When a Zn atom (neighbours O at 1.97, 2.02, 2.03 and 2.21 Å; H at 1.75 Å; nearest metal Zn at 2.85 Å; 1.75 Å from the defect) at interstitial H (charge -1; as H on metal; nearest metals Zn at 1.8 Å, In at 1.8 Å, In at 2.6 Å, In at 3.2 Å and Ga at 3.3 Å) in amorphous InGaZnO4 is calculated with HSE06 on r2SCAN geometries (remark: such values missed their lab check; a learned potential made the glass; usually not the lowest form at this charge; includes a lasting rearrangement of the glass; the sign means little, as η is near 1), the ⁶⁷Zn NMR quadrupolar coupling parameter C_Q is 14.9 MHz and the asymmetry ηQ of the quadrupole coupling tensor is 0.95.